Calculated properties

| Formula | Space group | Theory | Remark | Result |
|---|---|---|---|---|
| BaCaF2Br2 | R3m | SevenNet-l3i5 (machine-learned potential) | without LO-TO splitting | highest phonon wavenumber at q = 0 (without LO–TO splitting) 285 cm⁻¹ |
| Ag2CuBr3 | P-3m1 | r2SCAN+D3(BJ) | - | electron effective mass m* 0.21 m₀ |